Computed values

Compound & Symmetry & System & Method & Distance between the Mo-P neighbours that the load stretches most (at 17.5% shear strain) [Å] & Distance between the Mo-P neighbours that the load stretches most (at 21% shear strain) [Å] & Distance between the Mo-P neighbours that the load stretches most (at 22.8% shear strain) [Å] & Distance between the Mo-P neighbours that the load stretches most (at 24.5% shear strain) [Å] \\
\hline
molybdenum phosphide (MoP) & No. 187 & WC prototype, fully relaxed shear in the (10-10)[-12-10] slip system & r2SCAN meta-GGA & 2.507 & 2.517 & 2.522 & 2.526 \\